| formula | symmetry | system | theory | remark | result |
|---|---|---|---|---|---|
| a single Ni adatom at an A step (with a square microfacet) of Ir(111) | - | - | transition-state theory on r²SCAN+rVV10 | this method missed its lab check on barriers; functionals disagree on its spin | rate per path of hopping on the terrace (25 °C) 2.3e+08 s⁻¹; rate per path of hopping on the terrace (100 °C) 1.5e+09 s⁻¹; rate per path of hopping on the terrace (250 °C) 1.3e+10 s⁻¹; rate per path of hopping on the terrace (400 °C) 4.4e+10 s⁻¹ |
| hafnium zirconium oxide HfZrO₄ | No. 7 | Mg dopant on a Hf site next to a Ta dopant on a Hf site (Mg_Hf–Ta_Hf), polar orthorhombic phase, Hf and Zr in alternate (001) planes, charge -2, spin 1/2, about C1 symmetry, nucleus: Hf with 7 O at 2.04 to 2.27 Å, 3.8 Å from the atom with the most spin | DFT-HSE06 | hardly checked against measurements for such a metal; the isotropic part lacks core polarization | isotropic ¹⁷⁷Hf hyperfine coupling a 2.10 MHz; axial ¹⁷⁷Hf hyperfine coupling b (A∥ = a + 2b) 0.34 MHz |
| niobium silicide NbSi₂ | No. 180 | Sc impurity, Δμ_i ≤ 0 and vacancy E_f ≥ 0 as the only bounds on the rich limits, no limits from other compounds | RPBE on r²SCAN geometries | the same calculation in r2SCAN missed its lab check; this route is in doubt | equilibrium activation energy of diffusion by Nb vacancies, from its most stable site (Nb-rich) 8.11 eV; equilibrium activation energy of diffusion by Nb vacancies, from its most stable site (Si-rich) 6.53 eV |
| amorphous GeS2 | - | reaction S-S + HBr → S-Br + H-S of one molecule with one S-S bond, at one 2.06 Å bond picked as typical, with the attacked S bonded to 1 S and 1 Ge, and the leaving S to 1 S and 1 Ge at an angle of 102° to the bond, with the molecule beside it, before it reacts | r²SCAN+rVV10 | a learned potential made the glass | Bader charge of the attacked S -0.33 e; Bader charge of the leaving S -0.32 e; Bader charge of the molecule's Br -0.14 e; Bader charge of the transferred H 0.16 e |
| In-Ga-O in the amorphous phase (In:Ga at. ratio 2:1) | - | O atom (bonded to 1 In and 2 Ga; 2.72 Å from the defect) at interstitial H (charge +1; as a hydroxyl; nearest metals Ga at 2.4 Å, Ga at 2.4 Å, Ga at 2.4 Å, In at 2.8 Å and In at 2.9 Å) | DFT-r2SCAN | not checked against measurements; a learned potential made the glass; without the cell's charged background, about 0.2 eV higher per unit of positive charge; with the core hole its sign may differ | initial-state O 1s binding-energy shift (relative to its element's mean in the defect-free film) -0.28 eV; initial-state O 1s binding-energy shift (relative to the same atom without the defect) -0.03 eV |
| Mg_4 on H-terminated Si(100)-(2×1), one H per dimer atom | - | energetically preferred 3D or upright adsorption geometry | r²SCAN+rVV10 | - | shortest Mg-Mg distance within the cluster 2.94 Å; shortest distance to a surface H atom 2.37 Å; net Bader charge on the cluster 2.47 e; net Hirshfeld spin moment on the cluster 0.0 μB; adhesion energy against the free cluster frozen in this shape (positive if bound) 1.42 eV |
| a-Al₂O₃ surface at a coverage of 7.2 OH/nm² | - | band of the bend of OH bonded to two Al (the highest in wavenumber of 4 such; one mode per cell) at the reacting site after the step O-H* + HfCl4 → O-HfCl3* + HCl, cell area 1.1 nm² | r²SCAN+rVV10 | such values missed their lab check in r2SCAN+rVV10; one small patch, and a learned potential made the glass; other bonds also changed, which the equation doesn't show; the product may have lower forms | harmonic wavenumber 1308 cm-1; harmonic wavenumber with D in place of H 963 cm-1 |
| Si2CN4 | Aea2 | Rh on C's site | DD-RSH-CAM | less sure for a partly filled d or f shell; a charge may not be stable; an unsure finite-size correction; the carriers may be the host's own | transition level above valence band (-3/-5) 7.31 eV; transition level below conduction band (-3/-5) 0.15 eV |